1. Li2MgCdHfO5 in C2, gap: HSE06, wavelength: 589, thickness: 500: r2SCAN with independent particles and HSE06's gap, at long wavelengths long-wavelength refractive index (IPA) 1.90, long-wavelength birefringence in the independent-particle approximation 0.023
2. BeB2O4 in Pc, gap: HSE06, wavelength: 589, thickness: 500: r2SCAN with independent particles and HSE06's gap, at long wavelengths long-wavelength refractive index (IPA) 1.68, long-wavelength birefringence in the independent-particle approximation 0.005
3. Zn2TeSe in P-4m2, gap: G0W0, wavelength: 480, thickness: 500: r2SCAN with independent particles and G0W0's gap, at long wavelengths long-wavelength refractive index (IPA) 2.55, long-wavelength birefringence in the independent-particle approximation 0.003
4. MgBO2F in Pbca, gap: G0W0, wavelength: 150, thickness: 500: r2SCAN with independent particles and G0W0's gap, at long wavelengths long-wavelength refractive index (IPA) 1.52, long-wavelength birefringence in the independent-particle approximation 0.014
5. Na4CaCd3Zr2O10 in P-1, gap: HSE06, wavelength: 589, thickness: 500: r2SCAN with independent particles and HSE06's gap, at long wavelengths long-wavelength refractive index (IPA) 1.92, long-wavelength birefringence in the independent-particle approximation 0.070
6. Ba2Si(BF4)2F6 in P1, gap: HSE06, wavelength: 258, thickness: 500: r2SCAN with independent particles and HSE06's gap, at long wavelengths long-wavelength refractive index (IPA) 1.43, long-wavelength birefringence in the independent-particle approximation 0.010
7. Li3Mo4O5N3 in C2/m, gap: HSE06, wavelength: 589, thickness: 500: r2SCAN with independent particles and HSE06's gap, at long wavelengths long-wavelength refractive index (IPA) 3.05, long-wavelength birefringence in the independent-particle approximation 1.000
8. NaScGeS4 in C2/m, gap: G0W0, wavelength: 589, thickness: 500: r2SCAN with independent particles and G0W0's gap, at long wavelengths long-wavelength refractive index (IPA) 2.17, long-wavelength birefringence in the independent-particle approximation 0.173